First-principles data

* CmSI (space group P21/c): r2SCAN+rVV10 bulk modulus K 48 GPa
* Co4Pd4Zn (space group I4/mmm), (100) surface: DFT (r2SCAN) vacuum work function 4.36 eV
* ordered Ba0.75Ca0.25O (space group Amm2), (100) surface: DFT (r2SCAN) surface energy per unit area 0.38 J m-2
* HfNb2O7 (space group P2_1/c): r2SCAN+rVV10 mean atomic volume 11.7 Å^3/atom